Crystal	Space group	Method	Colour CIELAB (L*)	Colour CIELAB (a*)	Colour CIELAB (b*)	Colour CIELAB (C*)
orthorhombic Y2ZrRu	Imm2, no. 44	r2SCAN meta-GGA	77	1	1	1
rhombohedral LuAu3Al7	R-3c, no. 167	r2SCAN meta-GGA	81	0.00	0.00	1
Pt3Ag5	C2/m	r2SCAN meta-GGA	85	-1	4	4
rhombohedral Y2SnAs	R-3m, no. 166	r2SCAN+rVV10	69	-3	0.00	3
ZrRuAs	Pnma	r2SCAN meta-GGA	76	-1	3	3
orthorhombic Sc2ZnS	Cmcm, no. 63	r2SCAN meta-GGA	75	4	20	20
tetragonal SrRh4As3	P4/mmm, no. 123	r2SCAN meta-GGA	77	1	3	3
monoclinic YbBO2(OH)	P2_1/c, no. 14	r2SCAN meta-GGA	39	-2	8	8
orthorhombic Zr2NbRh5	Pbam, no. 55	r2SCAN meta-GGA	78	0.00	2	2
CaPt6CuB2	P6/mmm	r2SCAN meta-GGA	82	-1	3	3
Mo2As3	C2/m	r2SCAN meta-GGA	73	0.00	-2	2
PrMn2Si2	I4/mmm	r2SCAN meta-GGA	76	-5	3	6
tetragonal La3Ru2Au	P4/mmm, no. 123	r2SCAN meta-GGA	79	-1	-1	1
rhombohedral Y3MgRh4	R-3m, no. 166	r2SCAN meta-GGA	75	4	14	15
cubic Nb3Mn	Fm-3m, no. 225	r2SCAN meta-GGA	86	-2	9	9
orthorhombic MgPd2Al5	Immm, no. 71	r2SCAN meta-GGA	83	-1	-1	2